DFT results

At the RPBE level, a (11-20)-oriented surface of Hg4ZnSe5 (space group R3m, #160) (4.3 Å film) shows an ionisation energy of 5.21 eV. At the PBE level, a (1 1 0)-oriented surface of WGeSi (space group I4mm, #107) (11.6 Å film) shows an average nearest-neighbor distance of 2.567 angstrom, a film thickness (nucleus to nucleus) of 9.716 angstrom and a smallest interatomic separation of 2.496 angstrom. According to r2SCAN, the (11-20) surface of wurtzite InSb (space group P63mc) (4.7 Å film) has an ionisation energy of 5.23 eV. Experiment gives InSb (F-43m) an ionisation energy of 4.77 eV. At the MACE-MPA-0 (machine-learned potential) level, CrB-type vanadium monoboride shows a heat of formation of -0.82 eV per atom. Experiment gives it a formation enthalpy of -138.49 kJ/mol (298 K). According to RPBE+D3, a neutral In antisite on the Te site (next to 3 Ga) in InGa3Te2Se2 (space group P3m1, #156) (32-atom cell, from the pure elements) (remark: doubtful: it includes the strain energy of another functional's geometry) has an E_f of 1.83 eV. At the SevenNet-l3i5+D3(BJ) (machine-learned potential) level, Rb4Ca3CdCl12 (space group Im-3m) shows a Hill shear modulus of 13.21 GPa, a Young's modulus E in the Hill approximation of 34.22 GPa, a highest zone-center phonon frequency of the computed cell of 280.2 cm-1, a Poisson's ratio (Hill) of 0.295, a longitudinal wave velocity of the polycrystalline aggregate of 4.064 km s⁻¹ and a polycrystalline transverse sound velocity of 2.190 km s⁻¹. According to r2SCAN, a (11-20)-oriented surface of MgZnSe2 (space group R3m, #160) (16.6 Å film) has a CBM depth below vacuum of 3.59 eV. According to PBEsol, HgZnSSe (space group P3m1) has a heat of formation of -0.40 eV per atom. At the PBEsol level, a (1 1 0)-oriented surface of Ir4ZnAlB4 (space group C2/m, #12) (8.5 Å film) shows a work function φ of 4.90 eV. According to PBE, a (0 0 1)-oriented surface of aluminium tantalate (space group C2/m, #12) (6.2 Å film) has an average nearest-neighbor distance of 1.874 angstrom, a film thickness (nucleus to nucleus) of 4.628 angstrom and a smallest interatomic separation of 1.801 angstrom. At the PBEsol level, L12 FeCu3 (remark: not the ground state; doubtful) shows a DOS within ~0.4 eV of EF of 1.177 states/eV per atom, a spin polarization ratio near the Fermi energy of -78.84 % and a mixing enthalpy (reference states: Fe and Cu, both in space group Fm-3m) of 219.1 meV per atom. At the PBEsol level, P replacing O in titania (space group P3_121, #152) (1 in 18) shows a total spin magnetic moment of the cell of 0.999 μB and a largest local spin magnetic moment μ_spin of 0.333 μB. At the PBEsol level, AlInGa2Sb4 (space group Pm, #6) shows a unit-cell parameter a of 7.244 angstrom, a lattice parameter b of 4.388 angstrom, a unit-cell parameter c of 7.605 angstrom, a crystal density of 5.277 g/cc, an average nearest-neighbor distance of 2.672 angstrom and an angle between the a and c axes of the conventional cell of 90.02 degrees. At the PBE level, a sheet of PdTa2S3TeSe2 shows a heat of formation of -0.70 eV per atom. According to MACE-MPA-0 (machine-learned potential), Pb2SeSO6 (space group Pm, #6) has a highest zone-center phonon frequency of the computed cell of 862.2 cm-1 and an enthalpy of mixing ΔH_mix from the P21/m end members PbSO3 and PbSeO3 of 0.787 meV per atom. At the LDA level, the (11-20) surface of Al3P2As (space group P3m1) (3.9 Å film) (remark: doubtful: it includes the strain energy of another functional's geometry) shows a surface energy of 0.84 J/m2. According to PET-OMat-S (machine-learned potential), RbMnTe2 (space group I-4m2, #119) has a volume of 35.3 A^3/atom. According to PET-MAD-S 1.6 (machine-learned potential), Mg4SiGe3N8 (space group P1, #1) has an incompressibility of 162 GPa. At the PBE level, Au replacing Zn in B2 MnZn (space group Pm-3m, #221) (1 in 16) shows an energy of substitution of -0.16 eV. At the PBE level, VMnP (space group P4/nmm) shows a volume of 12.1 A^3/atom. At the LDA+SOC level, a sheet of TaSeSI2 shows an ionisation energy of 5.15 eV. At the r2SCAN+rVV10 level, a neutral vacancy on the Al sublattice (site 3 of 3) in aluminum oxide (space group R-3, #148) (40-atom cell) shows a total spin magnetic moment of the cell of 3 μB and a largest local spin magnetic moment μ_spin of 0.510 μB. According to HSEsol, LN (space group C2/c, #15) has a calculated Eg of 5.13 eV. In experiments on LiNbO3 (R3c), the optical gap is 3.72 eV (single crystal, nominally pure, congruent composition (Li-deficient), optical transmission edge). At the r2SCAN level, a (0 0 1)-oriented surface of Ba2IrO4 (space group I4/mmm, #139) (13.1 Å film) shows a work function φ of 2.05 eV. According to PBE+D3(BJ), a neutral vacancy on the vanadium sublattice in vanadium diselenide (space group P-3m1, #164) (24-atom cell, Se-rich) has an E_f of 1.38 eV. According to PBE, a (1 1 0)-oriented surface of TiMo6 (space group C2/m, #12) (8.6 Å film) has a DOS within ~0.2 eV of EF of 0.914 states/eV per atom. According to PBEsol, PbSi2Ge3 (space group Cm, #8) has a heat of formation of 0.18 eV per atom. At the r2SCAN level, a sheet of 3R-MoSSe (space group R3m) (1 layer) (remark: doubtful: it includes the strain energy of another functional's geometry) shows a heat of formation of -0.84 eV per atom. At the PBE level, barium monoferrite (BaFe2S4) (space group I4/m, #87) shows a largest local spin magnetic moment μ_spin of 2.595 μB. At the SevenNet-l3i5 (machine-learned potential) level, BaSrCuO3 (space group Imm2, #44) shows a volume of 16.3 A^3/atom. According to MACE-MPA-0 (machine-learned potential), a (10-10)-oriented surface of HfNb2CN2 (space group P-3m1, #164) (8.2 Å film) has a surface energy of 2.17 J/m2. At the HSEsol level, the (100) surface of TiSiO4 (space group Cmmm) (12.6 Å film) shows a CBM depth below vacuum of 5.98 eV.